Calculated properties

Q: What does r2SCAN give for Cu2AlTeSe2 (space group Cmc2_1)?
A: The main component Vzz of the EFG tensor at Cu is -1.27 ×10²¹ V/m², the asymmetry parameter of the electric field gradient at Cu is 0.24, the magnitude of CQ(Cu) is 6.73 MHz, the highest NQR transition frequency for Cu is 3.40 MHz, the main component Vzz of the EFG tensor at Al is -1.19 ×10²¹ V/m² and the asymmetry parameter of the electric field gradient at Al is 0.71.

Task: estimate the r2SCAN+rVV10 result for C8H5BF3IO4 (space group P-1).
Answer: main component Vzz of the EFG tensor at B 2.91 ×10²¹ V/m², asymmetry parameter of the electric field gradient at B 0.41, magnitude of CQ(B) 2.85 MHz, highest NQR transition frequency for B 1.47 MHz, main component Vzz of the EFG tensor at I -146 ×10²¹ V/m² and asymmetry parameter of the electric field gradient at I 0.85